Calculated properties

We ran r²SCAN on an O atom (bonded to 3 Ga; 3.48 Å from the defect) at interstitial H (charge +1; as a hydroxyl; nearest metals Ga at 2.5 Å, Ga at 2.6 Å, Ga at 2.9 Å, Ga at 3.0 Å and Ga at 3.3 Å) in amorphous Ga2O3 (remark: not checked against measurements; a learned potential made the glass; without the cell's charged background, about 0.2 eV higher per unit of positive charge; with the core hole its sign may differ) and found that its O 1s binding energy shift in the initial-state approximation, relative to the O mean in the pristine film is 0.82 eV and its O 1s binding energy shift without final-state effects, relative to the same atom in the absence of the defect is 0.10 eV.

We ran r²SCAN on an O atom (bonded to 2 In and 1 Zn; to 2 In and 2 Zn without the defect; 2.71 Å from the defect) at interstitial H (charge -1; as a hydroxyl; nearest metals Ga at 2.4 Å, Zn at 2.5 Å, Ga at 2.6 Å, Zn at 2.6 Å and Zn at 3.0 Å) in InGaZnO4 (amorphous, low density, 5.24 g/cm³) (remark: not checked against measurements; a learned potential made the glass; metals trap two of the electrons, and in HSE06 such forms are almost never as stable as charge +1; includes a lasting rearrangement of the glass; without the cell's charged background, about 0.2 eV higher per unit of positive charge; with the core hole its sign may differ) and found that its O 1s binding energy shift in the initial-state approximation, relative to the O mean in the pristine film is -0.18 eV and its O 1s binding energy shift without final-state effects, relative to the same atom in the absence of the defect is 0.11 eV.

We ran r²SCAN on an O atom (bonded to 1 In, 1 Ga and 2 Zn; 2.56 Å from the defect) at interstitial H (charge -1; as H on metal; nearest metals Zn at 1.6 Å, Ga at 2.2 Å, Zn at 2.7 Å, Ga at 2.9 Å and In at 3.0 Å) in a-In–Ga–Zn–O with cation ratio In:Ga:Zn = 1:3:2 (remark: not checked against measurements; a learned potential made the glass; usually not the lowest form at this charge; without the cell's charged background, about 0.2 eV higher per unit of positive charge; with the core hole its sign may differ) and found that its O 1s binding energy shift in the initial-state approximation, relative to the O mean in the pristine film is 0.69 eV and its O 1s binding energy shift without final-state effects, relative to the same atom in the absence of the defect is -0.01 eV.

When an O atom (bonded to 2 In, 1 Ga and 1 Zn; 2.81 Å from the defect) at interstitial H (charge -1; as H on metal; nearest metals Ga at 1.6 Å, Zn at 1.9 Å, Zn at 2.3 Å, In at 3.0 Å and Zn at 3.2 Å) in a-In–Ga–Zn–O with cation ratio In:Ga:Zn = 1:1:2 is calculated with r²SCAN (remark: not checked against measurements; a learned potential made the glass; usually not the lowest form at this charge; includes a lasting rearrangement of the glass; without the cell's charged background, about 0.2 eV higher per unit of positive charge; with the core hole its sign may differ), the O 1s binding energy shift in the initial-state approximation, relative to the O mean in the pristine film is 0.21 eV and the O 1s binding energy shift without final-state effects, relative to the same atom in the absence of the defect is 0.14 eV.

We ran r²SCAN on an O atom (bonded to 3 Ga; 3.64 Å from the defect) at an O vacancy holding one H (charge -1; as H on metal; the missing O was bonded to 1 In, 2 Ga and 1 Zn; nearest metals Zn at 1.5 Å, Ga at 1.8 Å, Ga at 2.1 Å, Zn at 2.6 Å and In at 3.6 Å) in a-In–Ga–Zn–O with cation ratio In:Ga:Zn = 2:3:1 (remark: not checked against measurements; a learned potential made the glass; metals trap two of the electrons, and in HSE06 such forms are almost never as stable as charge +1; without the cell's charged background, about 0.2 eV higher per unit of positive charge; with the core hole its sign may differ) and found that its O 1s binding energy shift in the initial-state approximation, relative to the O mean in the pristine film is 0.05 eV and its O 1s binding energy shift without final-state effects, relative to the same atom in the absence of the defect is -0.44 eV.

We ran r²SCAN on an O atom (bonded to 2 In and 1 Ga; 3.37 Å from the defect) at an O vacancy holding two H (charge +2; as one H on metal and a hydroxyl; the missing O was bonded to 3 In; nearest metals In at 1.9 Å, In at 2.1 Å, In at 2.3 Å, In at 3.1 Å and Ga at 3.3 Å) in a-In–Ga–Zn–O with cation ratio In:Ga:Zn = 2:1:1 (remark: not checked against measurements; a learned potential made the glass; without the cell's charged background, about 0.2 eV higher per unit of positive charge; with the core hole its sign may differ) and found that its O 1s binding energy shift in the initial-state approximation, relative to the O mean in the pristine film is -0.14 eV and its O 1s binding energy shift without final-state effects, relative to the same atom in the absence of the defect is 0.39 eV.

We ran r²SCAN on an O atom (bonded to 3 In; 2.90 Å from the defect) at an O vacancy holding one H (charge -1; as H on metal; the missing O was bonded to 3 In; nearest metals Ga at 1.6 Å, In at 2.1 Å, In at 2.1 Å, In at 2.2 Å and In at 3.9 Å) in a-In–Ga–Zn–O with cation ratio In:Ga:Zn = 10:1:1 (remark: not checked against measurements; a learned potential made the glass; it may ionize in a larger cell; metals trap two of the electrons, and in HSE06 such forms are almost never as stable as charge +1; without the cell's charged background, about 0.2 eV higher per unit of positive charge; with the core hole its sign may differ) and found that its O 1s binding energy shift in the initial-state approximation, relative to the O mean in the pristine film is -0.01 eV and its O 1s binding energy shift without final-state effects, relative to the same atom in the absence of the defect is 0.11 eV.

We ran r²SCAN on an O atom (bonded to 2 In and 2 Zn; 2.55 Å from the defect) at an O vacancy (charge +2; the missing O was bonded to 2 In, 1 Ga and 1 Zn; nearest metals Ga at 2.3 Å, In at 2.3 Å, In at 2.5 Å, Zn at 2.7 Å and In at 3.6 Å) in a-In–Ga–Zn–O with cation ratio In:Ga:Zn = 4:1:1 (remark: not checked against measurements; a learned potential made the glass; includes a lasting rearrangement of the glass; without the cell's charged background, about 0.2 eV higher per unit of positive charge; with the core hole its sign may differ) and found that its O 1s binding energy shift in the initial-state approximation, relative to the O mean in the pristine film is 0.38 eV and its O 1s binding energy shift without final-state effects, relative to the same atom in the absence of the defect is 0.47 eV.